Computed values

| Formula | Symmetry | Case | Theory | Result |
|---|---|---|---|---|
| tetragonal Ti3Ni4 | I4/mmm | - | r²SCAN | density of states N(E) averaged over approximately EF ± 0.2 eV 0.996 states/eV per atom |
| orthorhombic PtSeO4 | Cmcm | at 5 GPa | evGW@r2SCAN | calculated E_gap 1.8 eV |